First-principles data

LaAgO2 [R-3m] | r2SCAN, quasi-harmonic to first order | mean linear thermal expansion at 300 K by r2SCAN: 2.6 10⁻⁶/K | mean linear thermal expansion from 300 to 1000 K by r2SCAN: 3.5 10⁻⁶/K | mean Grüneisen parameter at 300 K by r2SCAN: 0.41 | thermal pressure coefficient at 300 K by r2SCAN: 0.75 MPa/K
Mo₂CaO₇ [P2₁] | r2SCANh (remark: without LO-TO splitting) | highest zone-center phonon: 1028 cm⁻¹
Cd2In3 [I-43d] | r²SCAN | width of the hyperbolic range of photon energy: 0.00 eV | chroma C*: 1 | lightness L*: 94 | redness a*: 0.00 | yellowness b*: 1 | least plasma energy over polarisations: 4.35 eV
InDyI₃Cl [P2₁/c] | r2SCAN+rVV10 | shear modulus: 7 GPa | Young's modulus: 17 GPa
Ba₂Ge(112̄1) surface [P6̄2m] | r²SCAN | surface energy: 0.50 J/m²
L-antimony(III) oxide fluoride | HSE06 | static dielectric constant: 20.9
Al₂HfSi [I4/mmm] | r²SCAN | density: 6.66 g/cm³ | energy above competing phases: 34 meV/atom | cohesive energy: 4.98 eV/atom | states at Fermi level: 0.36 per eV per atom
Ag₆Ge₄Si₆P₁₂S [I4̄3m] | r²SCAN | bulk modulus: 76 GPa